Pca2_1 ZrO2 (100) slab in vacuum (6 cation layers), polar c axis, +3% in-plane biaxial strain, unpassivated
functional: r2SCAN+rVV10
remark: not checked against measurements
in-plane stress σ along the 5.21 Å cell vector (bulk reference at the same strain, + tensile, − compressive): 12.61 GPa
in-plane stress perpendicular to the 5.21 Å cell edge in the bulk crystal at the same strain (tensile positive): 12.97 GPa
magnitude of σxy in the identically strained bulk (x along the 5.21 Å cell edge, y in-plane): 0.01 GPa